| formula | symmetry | experiment | theory | remark | ΔHf [eV/atom] |
|---|---|---|---|---|---|
| orthorhombic GaAl7Sb7As | Pmm2 | - | HSE06 hybrid DFT | - | -0.30 |
| tetragonal CaLa4Te5 | I4/mmm | - | HSE06 hybrid DFT | doubtful: it includes the strain energy of another functional's geometry | -1.81 |
| Cu2ZnHg3B2Se8 | C2 | - | r2SCAN meta-GGA | - | -0.27 |
| tetragonal RuCoCu2 | P4/mmm | - | PET-OMat-S (machine-learned potential) | - | 0.29 |
| orthorhombic MgY3Pd2CuAl2 | Amm2 | - | rMS-RPBEl | doubtful: it includes the strain energy of another functional's geometry | -0.69 |
| orthorhombic Cs4H3Br | Pmmm | - | MS2 | doubtful: it includes the strain energy of another functional's geometry | -0.66 |
| tetragonal CaCu2P2 | P4/nmm | - | r2SCAN meta-GGA | - | -0.62 |
| tetragonal Zr2In3 | P4/m | - | AM05 | doubtful: it includes the strain energy of another functional's geometry | -0.36 |
| tetragonal TaNb3Mn2Ru6 | I4mm | - | MS-PBEl | doubtful: it includes the strain energy of another functional's geometry | -0.29 |
| HfZr2CoNi2Al3 | Amm2 | - | BLYP | - | -0.64 |
| CdSn7O8 | Amm2 | - | HSE06+D3(BJ) | doubtful: it includes the strain energy of another functional's geometry | -1.26 |
| orthorhombic InGaAlP3 | Cmc21 | - | SevenNet-l3i5 (machine-learned potential) | - | -0.42 |
| monoclinic Nb10C7 | C2/m | - | MACE-MPA-0 (machine-learned potential) | - | -0.56 |
| monoclinic InGaAlB2Sb5 | Cm | - | HSE06 hybrid DFT | doubtful: it includes the strain energy of another functional's geometry | 0.13 |
| tetragonal La4YGa5 | P4/mmm | - | r2SCAN+SOC | - | -0.64 |
| trigonal Zr3TaW8 | P3m1 | - | HSE06 hybrid DFT | - | -0.07 |
| monoclinic InGaLu2O6 | C2/m | - | MACE-MPA-0 (machine-learned potential) | - | -2.77 |
| tetragonal MgPdAu6 | I4/mmm | - | HSE06 hybrid DFT | doubtful: it includes the strain energy of another functional's geometry | -0.28 |
| β-diniobium carbide | P-31m | Nb2C (phase not stated): formation enthalpy = -190 kJ/mol (298 K) | PET-MAD-S 1.6 (machine-learned potential) | - | -0.60 |
| tetragonal MoIr | P4/mmm | - | r2SCAN+D3(BJ)-ATM | - | -0.31 |
| tetragonal RbSn2Cl5 | I4/mcm | - | SCAN | doubtful: it includes the strain energy of another functional's geometry | -1.45 |
| monoclinic SrCa2Cu9 | C2/m | - | r2SCAN meta-GGA | - | -0.07 |
| Hf3V3Ag4 | Amm2 | - | DFT-LDA | doubtful: it includes the strain energy of another functional's geometry | 0.03 |
| Co5Ni4Ag3 | Cm | - | MACE-MPA-0 (machine-learned potential) | - | 0.22 |
| tetragonal La4Y4Sc | I4/mmm | - | OFR2 | doubtful: it includes the strain energy of another functional's geometry | 0.05 |
| tetragonal Zr2RuZn | P4/mmm | - | DFT (PBEsol) | - | -0.44 |
| orthorhombic CsK2Cl3 | Immm | - | r2SCAN meta-GGA | - | -2.22 |
| rhombohedral Ca4NiS6 | R-3c | - | HSE06 hybrid DFT | - | -1.59 |
| In2Ga4Te3S3 | Cm | - | PBEsol+D3 | doubtful: it includes the strain energy of another functional's geometry | -0.45 |
| Ba3Sr3Mg2 | Immm | - | SG4 | doubtful: it includes the strain energy of another functional's geometry | -0.02 |
| SrGaP | Pnma | - | PBEsol+D3 | doubtful: it includes the strain energy of another functional's geometry | -0.93 |
| InGa4P3NSb | Cm | - | DFT (PBEsol) | - | -0.22 |